Computed values

| Compound | Symmetry | Case | Theory | Remark | Result |
|---|---|---|---|---|---|
| Au1 Fe2 Rh1 | P4/mmm | neutral Fe on the Rh site, 32-atom supercell, referenced to the pure elements | PBEsol | - | E_form 0.4 eV |
| La1 S1 Se1 Tl1 | R3m | - | LDA | - | average electron effective mass 0.79 m_e |
| As1 Bi1 Cd2 Cs2 | P4mm | - | AM05 | - | DOS near EF (about ±0.4 eV) 0.114 states/eV per atom |
| Mo3Ru2Ni | P-6m2 | (11-20) surface, 6.8 Å film | MACE-MPA-0 (machine-learned potential) | - | surface formation energy 2.6 J/m² |
| Br2 H2 O2 Pb1 Sr1 | Cm | (010) facet, slab thickness = 10.1 Å | TM | - | calculated band-gap energy 3.3 eV |
| Ir8Cu | I4/mmm | - | PET-OMat-S (machine-learned potential) | - | ΔHf 0.1 eV per atom |
| Al1 Co1 Rh1 Zn1 | F-43m | (110) facet, slab thickness = 8.2 Å | HSE06 | - | total magnetic moment per atom 0.4 Bohr magnetons per atom |
| Co1 Cu1 Pt1 | I4mm | (100) facet, slab thickness = 10.6 Å | r2SCAN | - | work function Φ 4.6 eV |
| In7 P5 Sb2 | P1 | Cd on the In site (site 1 of 7), 1 in every 14 substituted | rev-vdW-DF2 | - | calculated energy gap between occupied and unoccupied states 0.000 eV |
| Ag2 Ba3 Mg1 | P4/mmm | - | SevenNet-l3i5 (machine-learned potential) | - | Hill-averaged shear modulus GH 10.42 GPa; VRH Young's modulus 26.73 GPa; single-crystal elastic constant C11 37.66 GPa; single-crystal elastic constant C12 11.31 GPa; single-crystal elastic constant C13 14.06 GPa; single-crystal elastic constant C33 30.31 GPa |
| Cs2 Hg1 I4 | P21 | neutral native Cs interstitial, 28 atoms per supercell | LDA | doubtful: the moment doesn't fit the electron count, so bands are partly filled on this k-mesh | cell spin magnetic moment 0.749 Bohr magnetons; largest atomic spin magnetic moment 0.274 Bohr magnetons |
| Ge2 Sn1 | I41/amd | (001) facet, 18.0 Å film with H-terminated surfaces | HSE06 | - | electron affinity (EA) 4.1 eV |